Computed values

1T-NbTe2 (P-3m1), -2.4% uniaxial strain along [11-20] by PBEsol+DMFT → maximum dynamically screened moment of a d shell in the paramagnetic state 0.211 Bohr magnetons, largest instantaneous d-shell magnetic moment 1.771 Bohr magnetons, quasiparticle mass renormalisation 1.146
hexagonal ZrTaCrC (P-6m2, no. 187) by PBEsol+DMFT → maximum dynamically screened moment of a d shell in the paramagnetic state 0.658 Bohr magnetons, largest instantaneous d-shell magnetic moment 2.067 Bohr magnetons, quasiparticle mass renormalisation 1.278
tetragonal Cu3AlS4 (I-42m, no. 121) by PBEsol+DMFT → maximum dynamically screened moment of a d shell in the paramagnetic state 0.035 Bohr magnetons, largest instantaneous d-shell magnetic moment 0.486 Bohr magnetons, quasiparticle mass renormalisation 1.033
triclinic PdO2F2 (P-1, no. 2), biaxial ε_∥ = +0.8%, (100) plane by PBEsol+DMFT → maximum dynamically screened moment of a d shell in the paramagnetic state 0.033 Bohr magnetons, largest instantaneous d-shell magnetic moment 1.158 Bohr magnetons
orthorhombic Co4Ni (Immm, no. 71), biaxial ε_∥ = -1.6%, (100) plane by PBEsol+DMFT → maximum dynamically screened moment of a d shell in the paramagnetic state 0.828 Bohr magnetons, largest instantaneous d-shell magnetic moment 1.627 Bohr magnetons, quasiparticle mass renormalisation 2.227
Heusler Co2FeSi, shear strain of +3.6% between the [001] and [110] directions by PBEsol+DMFT → maximum dynamically screened moment of a d shell in the paramagnetic state 2.474 Bohr magnetons, largest instantaneous d-shell magnetic moment 2.690 Bohr magnetons
cubic Fe6PtNi (Fm-3m, no. 225), biaxial ε_∥ = +0.75%, (110) plane by PBEsol+DMFT → maximum dynamically screened moment of a d shell in the paramagnetic state 1.808 Bohr magnetons, largest instantaneous d-shell magnetic moment 2.399 Bohr magnetons, quasiparticle mass renormalisation 4.126
Rh3Cu2 (R-3m) by PBEsol+DMFT → maximum dynamically screened moment of a d shell in the paramagnetic state 0.157 Bohr magnetons, largest instantaneous d-shell magnetic moment 1.301 Bohr magnetons, quasiparticle mass renormalisation 1.206
tetragonal MgHf2Ni9 (P4/mmm, no. 123), biaxial ε_∥ = +1.6%, (001) plane by PBEsol+DMFT → maximum dynamically screened moment of a d shell in the paramagnetic state 0.313 Bohr magnetons, largest instantaneous d-shell magnetic moment 1.014 Bohr magnetons, quasiparticle mass renormalisation 1.661
MgBeMn2Te4 (Cm), +4.5% uniaxial strain along [010] by PBEsol+DMFT → maximum dynamically screened moment of a d shell in the paramagnetic state 4.759 Bohr magnetons, largest instantaneous d-shell magnetic moment 4.784 Bohr magnetons
orthorhombic Pt2CoSi (Fmmm, no. 69) by PBEsol+DMFT → maximum dynamically screened moment of a d shell in the paramagnetic state 0.678 Bohr magnetons, largest instantaneous d-shell magnetic moment 1.536 Bohr magnetons, quasiparticle mass renormalisation 1.891
orthorhombic Ti2Mn3Al (Cmmm, no. 65) by PBEsol+DMFT → maximum dynamically screened moment of a d shell in the paramagnetic state 1.587 Bohr magnetons, largest instantaneous d-shell magnetic moment 2.494 Bohr magnetons, quasiparticle mass renormalisation 2.774
tetragonal Fe2IrAl3 (P4/mmm, no. 123) by PBEsol+DMFT → maximum dynamically screened moment of a d shell in the paramagnetic state 0.534 Bohr magnetons, largest instantaneous d-shell magnetic moment 1.704 Bohr magnetons, quasiparticle mass renormalisation 1.654
V4CoSe8 (C2/m) by PBEsol+DMFT → maximum dynamically screened moment of a d shell in the paramagnetic state 1.294 Bohr magnetons, largest instantaneous d-shell magnetic moment 2.165 Bohr magnetons, quasiparticle mass renormalisation 2.561
BaRuPtO6 (P312) by PBEsol+DMFT → maximum dynamically screened moment of a d shell in the paramagnetic state 1.619 Bohr magnetons, largest instantaneous d-shell magnetic moment 2.193 Bohr magnetons
hexagonal CoNi3SiGe (P-6m2, no. 187) by PBEsol+DMFT → maximum dynamically screened moment of a d shell in the paramagnetic state 0.190 Bohr magnetons, largest instantaneous d-shell magnetic moment 1.359 Bohr magnetons, quasiparticle mass renormalisation 1.384